{"formula": "amorphous phase of InGaZnO4 (3 K/ps quench)", "case": "O atom (bonded to 1 In and 2 Ga; 2.68 Å from the defect) at interstitial H (charge -1; as H on metal; nearest metals In at 1.8 Å, Ga at 1.9 Å, Ga at 2.5 Å, Ga at 2.8 Å and In at 3.8 Å)", "xc": "r²SCAN", "remark": "such values missed their lab check; a learned potential made the glass; usually not the lowest form at this charge; includes a lasting rearrangement of the glass", "¹⁷O NMR quadrupolar coupling parameter C_Q [MHz]": 5.27, "quadrupolar asymmetry parameter ηQ": 0.74}